| Formula | Case | Functional | Cl 3p share of the orbital emptied by vertical ionization [%] | Root-mean-square radius of the orbital emptied by vertical ionization [Å] |
|---|---|---|---|---|
| gaseous NbCl5(NCMe) | name: (acetonitrile)pentachloroniobium | ωB97M-V//ωB97X-D3(BJ) | 100 | 2.4 |